Calculated properties

compound & space group & system & theory & remark & formation energy per atom [eV per atom] \\
\hline
Cs2HfCl4Br2 & C2/m & - & DFT (r2SCAN) & - & -2.23 \\
TaNbW$_2$Ru$_4$Co$_8$ & No. 107 & - & DFT (r2SCAN) & - & 0.02 \\
Ti$_8$Si$_2$C$_3$N$_3$ & No. 164 & - & WC & doubtful: it includes the strain energy of another functional's geometry & -1.31 \\
AgCuAl2Se4 & I-42m & - & r2SCAN+D3(BJ) & doubtful: it includes the strain energy of another functional's geometry & -0.69 \\
BaPdCuGa$_2$ & No. 129 & - & DFT-LDA & doubtful: it includes the strain energy of another functional's geometry & -0.44 \\
Cs4BeAs2 & R-3m & - & hybrid DFT (HSE06) & - & -0.46 \\
Sc$_5$Al$_3$ & No. 139 & - & DFT (PBEsol) & - & -0.35 \\
BaCaPt & No. 129 & - & WC & doubtful: it includes the strain energy of another functional's geometry & -0.63 \\
Zr$_6$CN$_2$ & No. 162 & - & MACE-MPA-0 (machine-learned potential) & - & -1.06 \\
In$_4$PN$_3$ & No. 186 & - & hybrid DFT (HSE06) & doubtful: it includes the strain energy of another functional's geometry & 0.04 \\
Rb10CuAuO4Te2 & I4/mmm & - & MACE-MPA-0 (machine-learned potential) & - & -1.09 \\
AgCuAl & P21/m & - & WC & doubtful: it includes the strain energy of another functional's geometry & -0.11 \\
Co$_3$RhSb$_8$ & No. 1 & - & DFT (PBEsol) & - & -0.29 \\
AuTlBr$_4$ & No. 12 & two-dimensional crystal, 1 layer thick & rVV10 & - & -0.56 \\
HgZnSSe & No. 17 & - & DFT-LDA & doubtful: it includes the strain energy of another functional's geometry & -0.48 \\
Ca2Ir2In & P4/mbm & - & r2SCAN+SOC & doubtful: it includes the strain energy of another functional's geometry & -0.44 \\